First-principles data

Task: estimate the HSE06 on r2SCAN+rVV10 geometries result for monoclinic P21/c HfO₂ with uncompensated V_O on 3.12% of the O sites (epitaxially constrained to the polar phase's 0% biaxially strained (001) plane, in its own most stable orientation, Hf₃₂O₆₂ cell) (remark: not checked against measurements).
Answer: energy difference from the polar Pca2_1 film, E − E_film(Pca2_1) -49.7 meV per formula unit

Q: What does optB88-vdW//rev-vdW-DF2 give for Al(CH₃)Cl₂* → Al(CH₃)Cl* + Cl* on Ni(111) (remark: the same calculation in rev-vdW-DF2 missed its lab check; a bond is so stretched that an adsorbate may be little more than its pieces)?
A: The activation energy from the adsorbed reactant is 0.01 eV.

Q: What does rev-vdW-DF2//r2SCAN+rVV10 give for TiI₄ on a free-standing MoS₂ monolayer (molecularly adsorbed at 0.72 per nm²) (remark: not checked against measurements)?
A: The adsorbate binding energy E_b (more negative = stronger binding) is -0.56 eV.

Q: What does transition-state theory on ωB97M-V//r2SCAN+rVV10 give for tricarbonyl(trimethylenemethane)ruthenium adsorbed on a full inhibitor layer of acetic acid (bound by AcOH + OH* → C2H3O2* + H2O; 0.7 per nm²) on methyl-functionalized amorphous SiO₂ (model of SiOCH) with 2.8 Si-CH₃/nm² and 1.4 OH/nm² (A = 1.45 nm², P = 10 Pa) (remark: not checked against measurements; one patch of a glass that a learned potential made; the slab may have a lower form; with estimated vibrations)?
A: The lg θ_eq for molecular adsorption at 250 °C, with no reactions considered is -9.1.

Q: What does r²SCAN give for P21/c Hf₀.₅Zr₀.₅O₂ with 12.5% of the cations replaced by La, charge-balanced by O vacancies at 3.12% site concentration (+2% biaxial strain relative to the polar phase's (111) plane, lowest-energy orientation for this phase, one Hf₁₄Zr₁₄La₄O₆₂ SQS cell) (remark: not checked against measurements)?
A: The shortest axis of the pseudocubic unit cell is 5.073 Å, the intermediate pseudocubic lattice constant is 5.222 Å and the longest cell edge in the pseudocubic setting is 5.370 Å.

Q: What does r2SCAN+rVV10//rev-vdW-DF2 give for the CH₃ adsorbate layer on the Si termination of hexagonal MoSi₂(10-11) (1.07 nm² of surface per periodic cell) (remark: not checked against measurements; the surface itself rearranges; at best metastable in rev-vdW-DF2; may be far too high, as forms that rebuild the surface were set aside)?
A: The ΔE_ads per adsorbate (mean, 13.1 nm^-2, negative = exothermic) is -1.51 eV.

Task: estimate the transition-state theory on r2SCAN+rVV10 result for the reaction [C4H12NSi]* + Ta(NMe2)5 → NMe2* + [C4H12NSi]Ta(NMe2)4* (Ta(NMe2)5 = pentakis(dimethylamido)tantalum) at a full inhibitor layer of bis(dimethylamino)dimethylsilane (bound by SiMe2(NMe2)2 → SiC4H12N* + C2H6N*; 1.3 per nm²) on bare W(110) surface (A = 1.48 nm², P = 10 Pa) (remark: not checked against measurements; from a constrained structure, not a true saddle; with estimated vibrations).
Answer: log10 of the prefactor of the reaction from the adsorbed state in s⁻¹ at 250 °C 9.6 and log10[k(250 °C)/s⁻¹] for the adsorbed precursor state reacting -31.3

Q: What does GGA-PBEsol give for Ru on Cu's site in Cu (Fm-3m) (remark: this method missed its lab check)?
A: The V_rel is 3.0 Å³, the rate of change of formation energy with (111) in-plane biaxial tensile strain is -40 meV/% and the ∂E_form/∂ε for [100] uniaxial loading with free lateral relaxation, tensile strain positive is -5 meV/%.

Q: What does rev-vdW-DF2//r2SCAN+rVV10 give for the reaction Mg(C5H5)2(g) + H* → MgC5H5* + C5H6(g) (exchange with a surface group; the molecule's C atom bonds to the surface group's H atom, and the rest of the molecule stays on the surface) at a surface P atom on In₀.₅Ga₀.₅P(001)-(2×2), H-covered (1 H atom per dimer, A_cell = 1.28 nm²) (remark: not checked against measurements; one random arrangement of the alloy)?
A: The barrier height referenced to the adsorbed state is 0.64 eV, the TS energy vs. separated reactants is -0.14 eV, the reverse activation energy from the adsorbed products is 0.11 eV and the effective energy barrier including the desorption step (largest climb from any state to any later state) is 0.85 eV.

Task: estimate the r2SCAN+rVV10 result for one Mo atom on a perfect, vacancy-free 1H-MoS₂ ML sheet (freestanding) (remark: not checked against measurements; the saddle is unconfirmed; assumes that the spin changes freely; a lower state that displaces an atom of the sheet isn't counted).
Answer: energy barrier for passing through the monolayer from its lowest-energy site 2.57 eV

Task: estimate the r²SCAN result for a Zn atom (bonded to 5 O; to 4 O without the defect; 2.56 Å from the defect) at interstitial H (charge +1; as a hydroxyl; nearest metals Zn at 2.2 Å, Ga at 2.4 Å, Zn at 2.6 Å, Zn at 2.7 Å and In at 2.7 Å) in a-InGaZnO₄ obtained at a quenching rate of 270 K ps⁻¹ (remark: not checked against measurements; a learned potential made the glass; without the cell's charged background, about 0.2 eV higher per unit of positive charge; with the core hole its sign may differ).
Answer: initial-state ΔBE(Zn 1s) vs. the Zn mean in the defect-free film -0.02 eV and Zn 1s binding energy shift without final-state effects, relative to the same atom in the absence of the defect -0.09 eV

Q: What does r2SCAN+rVV10 give for the etch step HCl(g) → Cl (on 1 Zn) + H (on 1 O) (HCl splitting its H-Cl bond, starting over Zn and O) on bare WZ ZnO (10-10) surface (computational cell spanning 1.34 nm² in the surface plane) (remark: not checked against measurements; no saddle was found)?
A: The activation energy E_a referenced to the path's starting point is 0.00 eV.

Task: estimate the r2SCAN+SOC result for Ni2Zn3Ge (Fd-3m) (r2SCAN structure).
Answer: ballistic conductance per unit area across the (001) plane 0.558 ×10¹⁵ S/m², ballistic conductance per unit area across the (110) plane 0.568 ×10¹⁵ S/m² and ballistic conductance per unit area across the (111) plane 0.562 ×10¹⁵ S/m²

Q: What does transition-state theory on ωB97M-V//PBE0-D3(BJ) give for the gas-phase reaction PH2(tBu) + H2O → PH(tBu)(OH) + H2 (remark: not checked against measurements; the barrier from the reactants' complex may be much higher)?
A: The lg(k′/s⁻¹) at 200 °C and 100 Pa coreactant partial pressure, pseudo-first-order is -26.0, the lg(k′/s⁻¹) at 300 °C and 100 Pa coreactant partial pressure, pseudo-first-order is -21.1 and the lg(k′/s⁻¹) at 400 °C and 100 Pa coreactant partial pressure, pseudo-first-order is -17.6.

Q: What does GGA-PBEsol give for wurtzite GaN with 25% Sc on the cation sublattice ((0001)-oriented film at +1% biaxial strain, single Ga₃₆Sc₁₂N₄₈ special quasirandom structure, monodomain) (remark: not checked against measurements)?
A: The elastic stiffness coefficient c11 (Voigt notation) is 276 GPa, the elastic stiffness coefficient c12 (Voigt notation) is 126 GPa, the elastic stiffness coefficient c13 (Voigt notation) is 111 GPa, the elastic stiffness coefficient c33 (Voigt notation) is 234 GPa and the elastic stiffness coefficient c44 (Voigt notation) is 80 GPa.

Q: What does RPA@PBEsol//r2SCAN+rVV10 give for HF on O-capped TiN(111), one full O layer on the next layer's N sites (molecularly adsorbed at 1.08 per nm²) (remark: not checked against measurements; an idealized termination)?
A: The adsorbate binding energy E_b (more negative = stronger binding) is -0.13 eV.

Q: What does ωB97M-V//ωB97X-D3(BJ) give for gaseous Zn(CH2tBu)Cl (name: chloro(neopentyl)zinc)?
A: The C 2p AO contribution to the ionized MO (vertical ionization) is 68 %, the Cl 3p AO contribution to the ionized MO (vertical ionization) is 12 %, the Zn 4s AO contribution to the ionized MO (vertical ionization) is 10 %, the H 1s AO contribution to the ionized MO (vertical ionization) is 4 % and the RMS radius of the vertically ionized orbital is 2.0 Å.

Task: estimate the r2SCAN+rVV10 result for N_2O≡Si dangling bond near the Si(001)/Si₄O₅N₂ interface (4.1 Å into the amorphous Si4O5N2 from interface 1, total charge 0, reaction: Si-H + H2O → Si-OH + H2) (remark: one path at one site in one model; an end point may not be fully relaxed; more than one step, with one saddle converged; not checked against measurements).
Answer: TS energy vs. isolated neutral passivated site + H₂O(g) -0.45 eV

Q: What does r²SCAN give for a Ti atom (bonded to 4 N at 1.98 to 2.13 Å; 3.5 Å from the defect's centre; in the electrode's outer plane) at Al on N's site (2.6 Å into the amorphous HfO2 from the electrode's outer plane) in a stack of amorphous HfO2 between TiN(001) electrodes (remark: one small model of the interface; the stack has a lower, rebuilt form; includes a wider rearrangement of the stack; atoms move off their sites)?
A: The ground-state Bader charge of Ti is 1.29 e.

Task: estimate the r2SCAN+rVV10 result for one triplet O2 molecule in Si₄O₅N₂ in non-crystalline form (most stable site in a single supercell, center 3.04 Å from the nearest unperturbed host atom, shortest guest–host distance d(O–O) = 3.00 Å) (remark: not checked against measurements; a learned potential made the glass; the search can miss sites where the gas takes an electron or reacts).
Answer: incorporation energy relative to the isolated gas species (negative if bound) -0.31 eV and ZPE correction to the solution energy 0.02 eV

Task: estimate the PBEsol on HSE06 geometries result for Al replacing Ti (Al_Ti) in tetragonal SrTiO₃ (charge 0, spin 1/2, about C1 symmetry, nucleus: O with 1 Al at 1.90 Å, 1 Ti at 1.96 Å and 4 Sr at 2.75 to 2.78 Å, 2.61 Å from the atom with the most spin) (remark: this charge is never the stable one; some of the distortion may be the host's own).
Answer: isotropic ¹⁷O hyperfine constant A_iso -7.62 MHz, anisotropic ¹⁷O hyperfine coupling constant b (A∥ = a + 2b) -17.1 MHz and net spin within the atom's Voronoi cell 0.111 electrons

Q: What does r2SCAN+rVV10//rev-vdW-DF2 give for CH3CH(O)CH2NC adsorbed on Ni-terminated δ-Ni2Si(100) (axes b < a < c) (remark: the same calculation in rev-vdW-DF2 missed its lab check)?
A: The formation energy relative to CH₄(g), NH₃(g), H₂O(g) and H₂(g) is 4.18 eV.

Task: estimate the HISS + transition-state theory with a kT/h prefactor result for near-interface regular oxygen atom, a-HfO₂ on a-InGa₃Zn₂O₈ (5.8 Å into the amorphous HfO2 from interface 1, total charge +1, reaction: O-H → H on another O, sought towards the channel's middle) (remark: one path at one site in one model; an end point may not be fully relaxed; not checked against measurements).
Answer: base-10 logarithm of the reverse rate constant (s⁻¹) including zero-point energy at 125 °C 10.3 and base-10 logarithm of the reverse rate constant (s⁻¹) including zero-point energy at 400 °C 11.6

Q: What does r2SCAN + Boltzmann transport with a constant mean free path give for CuNbTe₂ (#11) (DFT-r2SCAN optimised structure, b_0 < a_0 < c_0) (remark: this method missed its lab check; the bands' parts of the mean Hall coefficient nearly cancel, so unequal scattering could change even its sign; so anisotropic that a polycrystal's value can lie far from the mean)?
A: The Hall carrier concentration n_H at 295 K (from the magnitude of the mean R_H) is 2.50 ×10²² cm⁻³ and the Hall mobility per nm of mean free path at 295 K is 0.615 cm² V⁻¹ s⁻¹.